{"compound": "Sc6Sb3AsSe2 (010)", "space_group": "C2/m", "system": "film thickness 5.9 Å", "method": "r2SCAN+D3(BJ)", "surface energy [J/m²]": 1.2}
{"compound": "Ta3Nb5P8", "space_group": "Cm", "system": "neutral Nb vacancy (site 2 of 5), 32-atom cell, from the pure elements", "method": "DFT-PBEsol", "formation energy [eV]": 4.8}
{"compound": "CaNi4Si2", "space_group": "P42/mnm", "system": "(001) surface, 3.6 Å film", "method": "DFT-r2SCAN", "work function [eV]": 3.7}
{"compound": "TiMo2", "system": "(110)-oriented film, roughly 11 Å in thickness, outermost Ti sites occupied by Nb", "method": "HSE12s+SOC", "calculated band gap [eV]": 0.0}